Calculated properties

Compound & Space group & System & Theory & Remark & m$_{e}$* [mₑ] \\
\hline
GaAl$_{6}$As$_{6}$P & R3m & - & PBE & - & 0.11 \\
In$_{5}$AlP$_{6}$ (indium aluminum phosphide) & Cm & - & RPBE & - & 0.09 \\
Mg$_{2}$Cd$_{4}$Se$_{3}$Te$_{3}$ & P3m1 & in the Mg$_{2}$Zn$_{4}$Se$_{3}$Te$_{3}$ lattice & PBE & - & 0.12 \\
hafnium dioxide & Pca2$_{1}$ & (010) plane strained biaxially by +1.6% & PBEsol & doubtful & 1.64 \\
ordered Ga$_{0.75}$Al$_{0.25}$As & P3m1 & - & PBE & - & 0.03 \\
ordered Ge$_{0.125}$Si$_{0.875}$ & R3m & (0001) plane strained biaxially by -1.5% & PBEsol & doubtful: the gap is so narrow that the bands may be inverted & 0.27 \\
Mg2GeSiO6 & Cc & - & PBEsol & - & 0.41 \\
lead zirconate titanate 50/50 & P4/mmm & - & PBE+U & doubtful & 0.91 \\